ordered Sn0.25Ge0.75Br2 in P-6m2 by r2SCAN+rVV10 (remark: doubtful: it includes the strain energy of another functional's geometry) -> formation energy from the elements -0.68 eV atom⁻¹
ordered Hf0.5Zr0.5N in P-6m2, +2.25% biaxial strain in the (10-10) plane by DFT (LDA) (remark: doubtful) -> ⟨v_F⟩ 4.717 10⁵ m/s
H2YGaO4 in Pm, -3% biaxial strain in the (001) plane, other dimensions held by DFT-PBE (remark: doubtful) -> harmonic average of the effective mass of holes over crystal directions 1.681 m0
perovskite potassium magnesium fluoride in Pm-3m, +1% biaxial strain in the (001) plane by DFT-PBEsol -> density 3.113 g/cm³, average nearest-neighbor distance 2.163 Å, shortest Mg–neighbor distance in the first coordination shell 1.982 Å, first-shell Mg bond distance (max.) 2.013 Å, lattice strain perpendicular to the (001) planes -0.546 % [lab value: unstrained KMgF3 (Pm-3m): density 3.2 g/cm³]